When α-LiAlO2 (R-3m, no. 166) (-0.5% biaxial strain in the (0001) plane) is calculated with rigid-ion Morse (force field) (remark: without LO-TO splitting), the top zone-centre optical mode is 854 cm^-1.

We ran PBEsol on elpasolite Cs2NaLaCl6 (Fm-3m) (remark: without LO-TO splitting) and found that its top zone-centre optical mode is 278 cm^-1.

We ran MACE-MPA-0 (machine-learned potential) on ReB4 (Immm, no. 71) (remark: without LO-TO splitting) and found that its top zone-centre optical mode is 706 cm^-1.

We ran SevenNet-0+D3(BJ) (machine-learned potential) on ZnSc2S2Se2 (Cmm2, no. 35) (remark: without LO-TO splitting) and found that its top zone-centre optical mode is 312 cm^-1.

When Al2CS (R3m, no. 160) is calculated with PBEsol (remark: without LO-TO splitting), the top zone-centre optical mode is 730 cm^-1.

When Sc3AlN4 (C2/m, no. 12) is calculated with PET-OMat-S (machine-learned potential) (remark: without LO-TO splitting), the top zone-centre optical mode is 657 cm^-1.

We ran PBE on In3PSb2 (I-4m2, no. 119) (remark: without LO-TO splitting) and found that its top zone-centre optical mode is 262 cm^-1.

We ran PBEsol on CsHClF (Ima2) (-1% biaxial strain in the (010) plane) (remark: without LO-TO splitting) and found that its top zone-centre optical mode is 2349 cm^-1.

When LiH2OCl (Cmcm, no. 63) (+1.5% biaxial strain in the (100) plane) is calculated with r2SCAN (remark: without LO-TO splitting), the top zone-centre optical mode is 3532 cm^-1.

When KInTe2 (I4/mcm, no. 140) is calculated with PBE (remark: without LO-TO splitting), the top zone-centre optical mode is 178 cm^-1.

We ran MACE-MPA-0 (machine-learned potential) on Zr3GeO8 (C2/m, no. 12) (remark: without LO-TO splitting) and found that its top zone-centre optical mode is 736 cm^-1.

When InAlPBi (R3m, no. 160) is calculated with PET-MAD-S 1.6 (machine-learned potential) (remark: without LO-TO splitting), the top zone-centre optical mode is 328 cm^-1.